First-principles data

- amorphous InGaZnO4 with a low mass density of 5.53 g cm⁻³, In atom (bonded to 5 O; 3.76 Å from the defect) at an O vacancy holding one H (charge -1; as H on metal; the missing O was bonded to 2 In and 1 Ga; nearest metals In at 1.4 Å, In at 2.1 Å, Ga at 2.7 Å, Ga at 3.2 Å and Zn at 3.2 Å): DFT-r2SCAN (remark: not checked against measurements; a learned potential made the glass; it may ionize in a larger cell; metals trap two of the electrons, and in HSE06 such forms are almost never as stable as charge +1; without the cell's charged background, about 0.2 eV higher per unit of positive charge; with the core hole its sign may differ) initial-state In 1s binding-energy shift (relative to its element's mean in the defect-free film) -0.04 eV, initial-state In 1s binding-energy shift (relative to the same atom without the defect) -0.02 eV